Simulation summary

When InMg3 in P6_3/mmc is calculated with r²SCAN, the shortest Mg–Mg distance is 3.14 Å and the Mg–In nearest-neighbor distance is 3.15 Å.

When SnZrRu2 in Fm-3m is calculated with r²SCAN, the Ru–Sn nearest-neighbor distance is 2.79 Å and the Ru–Zr nearest-neighbor distance is 2.79 Å.

When AlAgPd14 in Amm2 is calculated with r²SCAN, the Pd–Al nearest-neighbor distance is 2.72 Å, the shortest Pd–Pd distance is 2.73 Å and the Pd–Ag nearest-neighbor distance is 2.74 Å.

We ran r²SCAN on ZnGa5Al4 in C2/m and found that its Ga–Al nearest-neighbor distance is 2.63 Å and its Zn–Al nearest-neighbor distance is 2.70 Å.

We ran r²SCAN on RuFe4V5 in P4/mmm and found that its V–Fe nearest-neighbor distance is 2.52 Å and its V–Ru nearest-neighbor distance is 2.59 Å.

When HgAg3Na3F8 in R-3m is calculated with r²SCAN, the Hg–F nearest-neighbor distance is 2.29 Å, the Na–F nearest-neighbor distance is 2.31 Å and the Ag–F nearest-neighbor distance is 2.49 Å.

We ran r²SCAN on HfCoRuSn in F-43m and found that its Co–Sn nearest-neighbor distance is 2.75 Å, its Hf–Co nearest-neighbor distance is 2.75 Å and its Hf–Ru nearest-neighbor distance is 2.75 Å.

We ran r²SCAN on Mn3Sc3Se8 in R-3m and found that its Mn–Se nearest-neighbor distance is 2.50 Å and its Sc–Se nearest-neighbor distance is 2.69 Å.

When C12H8AgN2O4 in P2_1/c is calculated with r²SCAN+rVV10, the C–H nearest-neighbor distance is 1.08 Å, the C–O nearest-neighbor distance is 1.24 Å, the C–N nearest-neighbor distance is 1.33 Å, the shortest C–C distance is 1.39 Å and the Ag–O nearest-neighbor distance is 2.17 Å.

We ran r²SCAN on CmCuZnP2 in P3m1 and found that its Cu–P nearest-neighbor distance is 2.39 Å, its Zn–P nearest-neighbor distance is 2.40 Å and its dNN(Cm–P) is 2.82 Å.

When C14H22Cl4N2NiO10 in P-1 is calculated with r²SCAN+rVV10, the H–O nearest-neighbor distance is 0.97 Å, the H–C nearest-neighbor distance is 1.09 Å, the C–O nearest-neighbor distance is 1.24 Å, the N–C nearest-neighbor distance is 1.32 Å, the shortest C–C distance is 1.39 Å and the C–Cl nearest-neighbor distance is 1.72 Å.

We ran r²SCAN+rVV10 on Bi2CdCs4 in R-3m and found that its Cd–Bi nearest-neighbor distance is 2.73 Å, its Cs–Bi nearest-neighbor distance is 3.82 Å and its Cs–Cd nearest-neighbor distance is 4.04 Å.

We ran r²SCAN on PtK4O4 in C2/m and found that its Pt–O nearest-neighbor distance is 1.94 Å and its K–O nearest-neighbor distance is 2.64 Å.

When TaTi8AlCa10Si10O50 in P-1 is calculated with r²SCAN, the Si–O nearest-neighbor distance is 1.62 Å, the Al–O nearest-neighbor distance is 1.82 Å, the Ti–O nearest-neighbor distance is 1.83 Å, the Ta–O nearest-neighbor distance is 1.90 Å and the Ca–O nearest-neighbor distance is 2.25 Å.

We ran r²SCAN on Al5Cu5Ca2 in Pmmm and found that its shortest Cu–Cu distance is 2.51 Å, its Cu–Al nearest-neighbor distance is 2.54 Å and its Ca–Cu nearest-neighbor distance is 3.02 Å.

We ran r²SCAN+U+rVV10 on MnNaI3 in P2_1/m and found that its Mn–I nearest-neighbor distance is 2.83 Å and its Na–I nearest-neighbor distance is 3.07 Å.

When ZnAgCu2 in Pmmn is calculated with r²SCAN, the Cu–Zn nearest-neighbor distance is 2.56 Å and the Ag–Zn nearest-neighbor distance is 2.66 Å.

When Sn3GaBa2 in Cm is calculated with r²SCAN, the Ga–Sn nearest-neighbor distance is 2.75 Å, the shortest Sn–Sn distance is 2.90 Å and the Ba–Ga nearest-neighbor distance is 3.36 Å.

We ran r²SCAN on Ag5Pd5Ba2 in Pmmm and found that its Pd–Ag nearest-neighbor distance is 2.75 Å, its shortest Ag–Ag distance is 2.79 Å and its Ba–Ag nearest-neighbor distance is 3.22 Å.

When Mg5AlSn4 in P4/mmm is calculated with r²SCAN, the Mg–Al nearest-neighbor distance is 3.00 Å and the Mg–Sn nearest-neighbor distance is 3.16 Å.

When BiAuY4Se2 in P2/m is calculated with r²SCAN+rVV10, the Y–Se nearest-neighbor distance is 2.87 Å, the Y–Au nearest-neighbor distance is 2.95 Å and the Y–Bi nearest-neighbor distance is 3.05 Å.

We ran r²SCAN+U on BaMnSi3O9 in P-6c2 and found that its Si–O nearest-neighbor distance is 1.61 Å, its Mn–O nearest-neighbor distance is 1.88 Å and its Ba–O nearest-neighbor distance is 2.76 Å.

When Pt5La6 in C2/m is calculated with r²SCAN, the La–Pt nearest-neighbor distance is 2.91 Å.

We ran r²SCAN on Zn2Ru4HfGe in P4/mmm and found that its Ru–Ge nearest-neighbor distance is 2.58 Å, its Ru–Zn nearest-neighbor distance is 2.58 Å and its Hf–Ru nearest-neighbor distance is 2.71 Å.

We ran r²SCAN+U on Mn3O4F2 in C2/m and found that its Mn–O nearest-neighbor distance is 1.88 Å and its Mn–F nearest-neighbor distance is 1.94 Å.

When Cs2NiSb2 in Cmcm is calculated with r²SCAN+rVV10, the Ni–Sb nearest-neighbor distance is 2.52 Å, the Cs–Ni nearest-neighbor distance is 3.33 Å and the Cs–Sb nearest-neighbor distance is 3.83 Å.

We ran r²SCAN on PtBaO3 in P6_3cm and found that its Pt–O nearest-neighbor distance is 2.03 Å and its Ba–O nearest-neighbor distance is 2.74 Å.

When TiMn3MgO8 in C2/m is calculated with r²SCAN+U, the Mn–O nearest-neighbor distance is 1.90 Å, the Ti–O nearest-neighbor distance is 1.95 Å and the Mg–O nearest-neighbor distance is 2.06 Å.

We ran r²SCAN+rVV10 on C10H13Cl2NO4 in P-1 and found that its H–O nearest-neighbor distance is 0.99 Å, its H–N nearest-neighbor distance is 1.04 Å, its C–H nearest-neighbor distance is 1.09 Å, its C–O nearest-neighbor distance is 1.22 Å, its shortest C–C distance is 1.36 Å and its C–Cl nearest-neighbor distance is 1.72 Å.

When GaSc2S4 in Fd-3m is calculated with r²SCAN, the Ga–S nearest-neighbor distance is 2.32 Å and the Sc–S nearest-neighbor distance is 2.59 Å.

When MnYBa2S5 in Cmc2_1 is calculated with r²SCAN+rVV10, the Mn–S nearest-neighbor distance is 2.21 Å, the Y–S nearest-neighbor distance is 2.60 Å and the Ba–S nearest-neighbor distance is 3.10 Å.

When Ag6ZrHf in Pmm2 is calculated with r²SCAN, the shortest Ag–Ag distance is 2.86 Å, the Hf–Ag nearest-neighbor distance is 2.88 Å and the Zr–Ag nearest-neighbor distance is 2.89 Å.